DFT results

1. Li4Fe3Ti3Sb2O16 [P1]: r²SCAN+U mass density 4.64 g/cm^3, energy above the lowest-energy combination of other phases 58 meV/atom
2. A-type yttrium sesquioxide: HSE06 hybrid DFT theoretical electronic band gap 5.8 eV; vs observed: Y2O3 (cubic, Ia-3): band gap 5.6 eV